First-principles data

| Compound | System | Functional | Remark | Result |
|---|---|---|---|---|
| the reaction Co(acac)3* → Co(CH3C(O)CHC(CH2)O)(acac)2* + H* on Si-terminated CoSi2(111) precovered with 5.4 Cl per nm² | 1.49 nm² cell, acac: acetylacetonate | optB88-vdW//rev-vdW-DF2 | the same calculation in rev-vdW-DF2 missed its lab check on clean surfaces' barriers; any barrier to entering the layer is left out | E_TS relative to the gas-phase reactant -0.42 eV |
| near-interface V_O for SiO2 on polar 4H-SiC faces, model 3 | 5.6 Å into the amorphous SiO2 from interface 1, the Si face, (0001), of 4H-SiC against SiO2, total charge 0, reaction: Si-Si + H2 → Si-H + H-Si | r2SCAN meta-GGA | one path at one site in one model; may include a change elsewhere in the stack; not checked against measurements | forward reaction barrier 1.93 eV; reverse barrier 3.33 eV; ΔE = E_final − E_initial -1.40 eV |